First-principles data

## zincblende indium phosphide (F-43m, #216), gold incorporated on the indium sublattice (AuIn), charge +1, spin 3/2, about Td symmetry, nucleus: P with 4 In at 2.56 to 2.57 Å, 6.42 Å from the atom with the most spin, mean of 12 alike
DFT-HSE06 results
remark: the ground state is unsure; the isotropic part lacks core polarization
weakest principal phosphorus-31 hyperfine coupling: 2.17 MHz
³¹P A-tensor principal component of second-largest magnitude: 2.19 MHz
³¹P principal hyperfine coupling constant (largest in magnitude): 16.4 MHz